{"compound": "Ge2Te3", "space_group": "P-31m", "method": "r²SCAN+rVV10", "DOS at the Fermi level (SOC included) [per eV per atom]": 0.39}
{"compound": "GdBiO3", "space_group": "R-3", "method": "r²SCAN", "vibrational free energy at 50 K [meV atom⁻¹]": 47, "vibrational free energy at 100 K [meV atom⁻¹]": 44, "vibrational free energy at 200 K [meV atom⁻¹]": 29, "vibrational free energy at 298 K [meV atom⁻¹]": 5, "vibrational free energy at 600 K [meV atom⁻¹]": -108, "vibrational free energy at 1000 K [meV atom⁻¹]": -316}
{"compound": "BaLaCuTeSe2", "space_group": "Cmcm", "method": "r²SCAN+rVV10", "remark": "has imaginary modes; without LO-TO splitting", "highest Γ-point phonon frequency [cm⁻¹]": 182}
{"compound": "K2SmP2S7", "space_group": "C2", "method": "r²SCAN and r²SCAN+rVV10", "remark": "signs depend on the cell's orientation", "EO coefficient r22 [pm/V]": -1.17, "EO coefficient r61 [pm/V]": 1.12, "EO coefficient r41 [pm/V]": 0.78, "EO coefficient r12 [pm/V]": 0.63, "EO coefficient r52 [pm/V]": 0.44, "EO coefficient r32 [pm/V]": -0.31}